Calculated properties

Crystal & Symmetry & Method & Volume per atom [Å³ per atom] \\
\hline
cubic intermetallic MgZrPtAg & F-43m & r²SCAN & 18.0 \\